Simulation summary

Within r²SCAN, TiRh2Ga in Fm-3m is found to have a DOS near EF (about ±0.2 eV) of 0.780 states/eV per atom and a mean Fermi velocity ⟨vF⟩ of 2.675 10⁵ m/s.
Mo4RhPt in F-43m was studied in SCAN (remark: doubtful: it includes the strain energy of another functional's geometry), where its ΔEf equals 0.18 eV/atom.
Ni5AuIn2 in I4/mmm was studied in SevenNet-l3i5 (machine-learned potential), where its ΔEf equals -0.05 eV/atom.
BaYBi in I4/mmm was studied in GGA-PBEsol, where its ΔEf equals -0.75 eV/atom.
PdNb2S6 in C2/m (under biaxial strain of +2.4% in the (010) plane) was studied in LDA, where its DOS near EF (about ±0.2 eV) equals 0.173 states/eV per atom.
Ag2CdBr2I2 in P1 was studied in r²SCAN, where its ΔEf equals -0.70 eV/atom.
WVO4 in I4_1md (uniaxial strain ε = +3% along [100]) was studied in PBEsol+DMFT, where its max. long-lived d moment (PM state) equals 0.876 Bohr magnetons, its maximum equal-time d-shell moment equals 1.763 Bohr magnetons and its quasiparticle mass enhancement 1/Z equals 1.719.
Within SCAN+rVV10, CsRbOsO4 in I-4 is found to have a ΔEf of -1.47 eV/atom.
CaPbSn2Te4 in Imma (Imma atomic arrangement with 46% mixed pairs) was studied in PET-OMAD-S (machine-learned potential), where its ΔEf equals -0.63 eV/atom.
Within r²SCAN, GeSi7 in R-3m (under biaxial strain of +0.8% in the (0001) plane) is found to have a unit cell dimension a of 4.943 Å, a c lattice constant of 24.76 Å, a density of 2.560 g/cm3, a mean distance to the closest neighbouring atom of 2.469 Å, a minimum first-shell coordination distance d_min of Si of 2.455 Å and a maximum first-shell Si–neighbour separation r_max of 2.563 Å.
Within r²SCAN, Y2TiFe3Ge4 in C222 is found to have a DOS near EF (about ±0.2 eV) of 0.389 states/eV per atom, a spin polarization near the Fermi level of -10.11 % and a max. atomic spin moment ms of 2.685 Bohr magnetons.
Within MACE-MPA-0 (machine-learned potential), Ga2B6N5P3 in P3m1 is found to have a Voigt–Reuss–Hill shear modulus of 79.51 GPa, a modulus of elasticity (Hill average) of 210.5 GPa, a single-crystal elastic constant C11 of 287.7 GPa, a single-crystal elastic constant C12 of 157.7 GPa, a single-crystal elastic constant C13 of 117.2 GPa and a single-crystal elastic constant C33 of 447.7 GPa.
Within SevenNet-0 (machine-learned potential), Nb2Ga3Si in Fddd is found to have an incompressibility of 173 GPa.
CoNi5 in P4/mmm ((001) plane strained biaxially by +1.5%, remaining dimensions unchanged) was studied in r2SCAN-L, where its DOS near EF (about ±0.2 eV) equals 1.257 states/eV per atom, its spin polarization near the Fermi level equals -75.95 % and its max. atomic spin moment ms equals 1.766 Bohr magnetons.
Within HSE06, Ca2H3Br in P-3m1 (under uniaxial strain of +1.6% in the [0001] direction, other dimensions fixed) is found to have a mean distance to the closest neighbouring atom of 2.453 Å, a minimum first-shell coordination distance d_min of H of 2.269 Å and a maximum first-shell H–neighbour separation r_max of 2.595 Å.
Within sX-LDA, RuPd2NiSi4 in Pm (uniaxial strain ε = +1% along [010]) is found to have a DOS near EF (about ±0.2 eV) of 0.155 states/eV per atom.
Within AM05, CsTlRuBr6 in F-43m is found to have a total magnetic moment per atom of 0.22 μB per atom.
Li2CaGe in Fm-3m was studied in r²SCAN, where its Voigt–Reuss–Hill shear modulus equals 30.33 GPa, its modulus of elasticity (Hill average) equals 73.05 GPa, its single-crystal elastic constant C11 equals 73.83 GPa, its single-crystal elastic constant C12 equals 24.79 GPa, its single-crystal elastic constant C44 equals 34.97 GPa and its Poisson's ratio (Voigt–Reuss–Hill average) equals 0.204.
Within SevenNet-0 (machine-learned potential), V3CoN2 in P63/mmc is found to have a volume per atom of 9.9 Å³/atom.
KLaI4 in P4/mmm was studied in PET-MAD-S 1.6 (machine-learned potential) (remark: without LO-TO splitting), where its highest phonon wavenumber at q = 0 (without LO–TO splitting) equals 131 1/cm.
Within HSE06, CdN4H8Cl2 in C2/m is found to have a density of 2.534 g/cm3, a mean distance to the closest neighbouring atom of 1.299 Å, a unit cell dimension a of 9.282 Å, a lattice parameter b of 8.277 Å, a c lattice constant of 4.388 Å and a cell angle beta (conventional cell) of 105.9 °.
TlAlPo2 in I4/mcm was studied in HSE06+BSE, where its median optical transition energy equals 3.008 eV.
NbRe3Se6Te2 in P3m1 was studied in PET-OMAD-S (machine-learned potential) (remark: doubtful: it includes the strain energy of another functional's geometry), where its ΔEf equals -0.18 eV/atom.
ScSb2 in P4/nmm was studied in HSE06, where its DOS near EF (about ±0.4 eV) equals 0.466 states/eV per atom.